Simulation summary

r2SCAN+rVV10 run on organosilicate glass (SiCOH) with two methyl groups to three Si (modelled as Si27C18O45H54), one Ar atom, at one cell's bottleneck, centred 1.54 Å from the nearest atom of the undisturbed glass, closest contact Ar to H 2.60 Å, at the transition state (remark: the glass is a bond-switching model) finished: harmonic vibrational frequency of the guest's highest mode with the glass atoms frozen = 130 cm-1, rigid-host harmonic frequency ω of guest mode 2 (in descending order of frequency) = 100 cm-1